Calculated properties

ωB97M-V//ωB97X-D3(BJ) run on gas-phase dissociation SbCl2(NEtMe)⁻ → SbCl2⁻ + NEtMe (remark: not checked against measurements; a ground state's spin is unsure) finished: dissociation energy at 0 K = 1.95 eV
r²SCAN run on bixbyite diindium trioxide, complex formed by a vacant O site and a N dopant on an O site (Va_O–N_O), total spin moment of 1 μB in the +2 charge state and 0 μB in the +1 charge state, with a metastable structure in the +1 charge state (remark: one charge is never the lowest (negative U); the host also self-traps holes; such energies were too low in their lab check) finished: vertical optical ionization energy, hole to the valence band, initial charge state +2 = 1.41 eV
r2SCAN+rVV10 run on GaAs(110) surface without adsorbates, reaction Mg(C5H5)2(g) → MgC5H5* + C5H5* (dissociative adsorption; MgC5H5 goes to the Ga atom and C5H5 to the As atom) at two top atoms that face each other across a trough (bare Ga and bare As), 1.35 nm² simulation cell (remark: this method missed its lab check on barriers; a lower path may exist) finished: activation energy referenced to an intermediate = 2.39 eV, energy of the transition state above the separated reactants = 1.40 eV, reverse activation barrier Ea(rev) = 0.44 eV, energetic span δE, max(Ej − Ei) with state j after state i = 2.39 eV
HSE run on monoclinic zirconium(IV) oxide, Tc dopant on a Zr site (Tc_Zr), charge -3, spin 1, about C1 symmetry, nucleus: O with 3 Zr at 2.06 to 2.14 Å, 3.06 Å from the atom with the most spin (remark: this charge is never the stable one; the ground state is unsure) finished: ¹⁷O HFC principal value Aii (lowest in magnitude) = -1.83 MHz, oxygen-17 hyperfine interaction tensor eigenvalue with the middle absolute value = -2.00 MHz, largest-magnitude principal value of the ¹⁷O hyperfine tensor = -3.90 MHz, core spin-polarisation contribution to A_iso(¹⁷O) = 0.28 MHz
r2SCAN+rVV10 run on OH-terminated β-Ga2O3(010) with 5.8 terminal OH/nm² plus 5.8 bridging OH/nm², reaction OH* + N2H4 → NHNH2* + H2O (surface group's replacement), 1.37 nm² simulation cell finished: Ga-N bond length of the newly formed bond in the product = 1.89 angstrom
ωB97M-V/SMD//B3LYP-D4 with no outer waters run on aqueous [Sc(C6H5O2)(H2O)6]²⁺ ion, pentagonal bipyramidal, singlet, ligand bound by 1 phenolic O, protonated at phenolic O; ligand, in any protonation state: catecholate finished: energy of the highest occupied molecular orbital = -8.245 eV, orbital energy of the possibly diffuse LUMO = 0.351 eV, solvation energy ΔE_solv in implicit solvent = -883.4 kJ/mol, magnitude of the dipole moment with the center of mass as origin = 21.88 D
PBEsol on HSE06 geometries run on bixbyite yttrium sesquioxide, complex formed by a H interstitial defect and a F dopant on an O site (H_i–F_O), charge -1, spin 1/2, about C1 symmetry, nucleus: H with 4 Y at 2.30 to 2.43 Å, 1 F at 2.48 Å and 4 O at 2.55 to 2.63 Å, part of the defect, 4.5 Å from the atom with the most spin finished: ¹H isotropic hyperfine coupling constant = 0.59 MHz, ¹H anisotropic hyperfine constant b (A∥ = a + 2b) = 0.35 MHz, net spin within the atom's Voronoi cell = 0.000 electrons
PBEsol (partly with r2SCAN force constants) + T-matrix and Boltzmann transport run on ZnO (zinc monoxide), B dopant on an O site (B_O), 1×10²⁰ cm⁻³ defects in the +3 charge state, B displaced on relaxation into an interstitial–vacancy-like pair, without phonon–carrier scattering (remark: the same calculation in r2SCAN missed its lab check on dopants that give free carriers; the defect's scattering is probably a little low; from a small supercell, whose images affect the defect strongly; the force constants are rough) finished: mode-averaged phonon-defect scattering rate at 1.5 THz with only the interatomic force constants (IFCs) perturbed = 83 ns⁻¹, mode-averaged phonon-defect scattering rate at 2 THz with only the interatomic force constants (IFCs) perturbed = 130 ns⁻¹, mode-averaged phonon-defect scattering rate at 3 THz with only the interatomic force constants (IFCs) perturbed = 160 ns⁻¹, mode-averaged phonon-defect scattering rate at 4 THz with only the interatomic force constants (IFCs) perturbed = 160 ns⁻¹